Simulation summary

1. Sr2ZrSnO6 in I4/m, No. 87, -2.4% isotropic strain within the (100) plane: HSE06@PBE theoretical band gap E_g 6.33 eV
2. LaNiSi in I41md, No. 109, -2% isotropic strain within the (001) plane: LDA theoretical band gap E_g 0.00 eV; vs expt.: unstrained LaNiSi (I41md): band gap 0 eV (a metal, no gap)
3. CsMnI3 in P63/mmc, -3.6% biaxial strain in the (0001) plane, other dimensions held: PBE theoretical band gap E_g 1.76 eV
4. NbSnReWS8 in Pmm2, No. 25: PBE+D3(BJ) theoretical band gap E_g 0.00 eV
5. HfZrS2Se2, two-dimensional structure: PW91 theoretical band gap E_g 0.53 eV
6. WMoSSe3 in P3m1, No. 156: GFN1-xTB (tight binding) theoretical band gap E_g 0.85 eV
7. ordered CoGe0.4Si0.6 in C2/m, No. 12, +1.5% isotropic strain within the (001) plane: PBEsol theoretical band gap E_g 0.00 eV
8. ordered Zr0.25Ti0.75N in C2/m, No. 12, ε = +1.5% along [001], all other strain components zero: PBE theoretical band gap E_g 0.00 eV
9. scandium aluminate in R32, No. 155: PBE0 theoretical band gap E_g 7.07 eV
10. ordered Sc0.5Al0.5N in C2/m, No. 12, +1.6% isotropic strain within the (010) plane: LDA theoretical band gap E_g 0.69 eV
11. ordered Mg0.5Zn0.5Se in R-3m, No. 166, ε = +2% along [0001], all other strain components zero: HSE06@PBE theoretical band gap E_g 1.01 eV
12. Ti4Pt3RuSi8 in Pm, No. 6: r²SCAN theoretical band gap E_g 0.00 eV
13. In5BN6 in P3m1, No. 156: HSEsol theoretical band gap E_g 0.73 eV
14. ordered W0.5Mo0.5O3 in P4mm, No. 99, -1% isotropic strain within the (001) plane: PBE theoretical band gap E_g 0.18 eV
15. GeSb2Se4 in R-3m, No. 166, +0.75% isotropic strain within the (0001) plane: PBEsol theoretical band gap E_g 0.00 eV
16. cadmium metastannate in C2/m, No. 12, -3% isotropic strain within the (001) plane: LAK theoretical band gap E_g 1.28 eV; vs expt.: unstrained CdSnO3 (perovskite): band gap 3.0 eV